First-principles data

Formula & Functional & Remark & Reaction energy for separately adsorbed reactants and products [eV] \\
\hline
the reaction RuOF4* + BH2* → RuOF3* + BH2F* on Ru(0001) & RPBE//rev-vdW-DF2 & this method puts whole depositions too far uphill; a bond is so stretched that an adsorbate may be little more than its pieces & -1.66 \\